When ordered Ta$_{0.625}$Nb$_{0.375}$W (space group Cmm2) is calculated with HSE06, the electronic density of states near the Fermi level (within about 0.4 eV) is 0.667 states/eV per atom, the G$_{Hill}$ is 71.97 GPa, the Young's modulus E in the Hill approximation is 197.6 GPa and the Voigt-Reuss-Hill Poisson ratio ν$_{VRH}$ is 0.372.
When Cd substituting for Ga in ZrNi4Ga (space group F-43m) (1 in 4) is calculated with MS0, the electronic density of states near the Fermi level (within about 0.4 eV) is 0.727 states/eV per atom.
We ran HISS on an Ag atom occupying an Ir lattice site (Ag$_{\mathrm{Ir}}$) in BaIrNiSi$_{2}$ (space group I$\bar{4}$m2) (1/5 substitution) and found that its electronic density of states near the Fermi level (within about 0.4 eV) is 0.380 states/eV per atom.
We ran v2-sregTM on a neutral W-on-Mo antisite (next to 8 Mo) in WMo8 (space group I4/mmm) (27-atom cell) and found that its electronic density of states near the Fermi level (within about 0.4 eV) is 0.615 states/eV per atom.
When a Cu atom occupying a Ni lattice site (Cu$_{\mathrm{Ni}}$) (site 2 of 4) in Co$_{5}$Ni$_{4}$Rh (space group P1) (1/12 substitution) is calculated with r2SCAN, the electronic density of states near the Fermi level (within about 0.4 eV) is 0.957 states/eV per atom, the spin polarisation of the electronic states near the Fermi level is -69.57 %, the total spin moment per cell is 38.83 Bohr magnetons and the highest spin magnetic moment among all atomic sites is 2.013 Bohr magnetons.
When a neutral La-site vacancy (V$_{\mathrm{La}}$) in LaP$_{2}$Pt$_{2}$Sr (space group P6$_{3}$/mmc) (supercell size: 36 atoms) is calculated with r²SCAN+D3(BJ), the electronic density of states near the Fermi level (within about 0.4 eV) is 0.376 states/eV per atom.
When Zn substituting for Fe in Fe2AlGe (space group P4/mmm) (1 in 16) is calculated with r2SCAN (remark: doubtful: the cells may be in different spin or electronic states, so their differences needn't come from the stated change), the electronic density of states near the Fermi level (within about 0.4 eV) is 0.494 states/eV per atom, the spin polarisation of the electronic states near the Fermi level is -1.18 % and the highest spin magnetic moment among all atomic sites is 1.399 Bohr magnetons.
When a neutral P interstitial (P$_{\mathrm{i}}$) in O$_{5}$PRh (space group C2/c) (supercell size: 28 atoms) is calculated with vdW-DF-cx, the electronic density of states near the Fermi level (within about 0.4 eV) is 0.292 states/eV per atom, the spin polarisation of the electronic states near the Fermi level is -2.63 %, the total spin moment per cell is 0.534 Bohr magnetons and the highest spin magnetic moment among all atomic sites is 0.259 Bohr magnetons.
When MgSr$_{8}$ (space group I4/mmm) is calculated with AM05, the electronic density of states near the Fermi level (within about 0.4 eV) is 1.064 states/eV per atom.
When a neutral Hf interstitial (Hf$_{\mathrm{i}}$) in Hf$_{2}$Se$_{3}$ (space group P$\bar{3}$1c) (supercell size: 40 atoms) is calculated with HSE06, the electronic density of states near the Fermi level (within about 0.4 eV) is 0.388 states/eV per atom.
When a Cu atom occupying a Pt lattice site (Cu$_{\mathrm{Pt}}$) in Mg$_{5}$PtY (space group Cmcm) (1/6 substitution) is calculated with SOGGA11, the electronic density of states near the Fermi level (within about 0.4 eV) is 0.488 states/eV per atom.
When GeNSc$_{4}$Sn (space group Cmcm) is calculated with LDA, the electronic density of states near the Fermi level (within about 0.4 eV) is 0.654 states/eV per atom.